La3Ru2Cu4(010) surface [C2/m], 8.4 Å film | HSE06 (remark: doubtful: it includes the strain energy of another functional's geometry) | specific surface energy 0.84 J/m2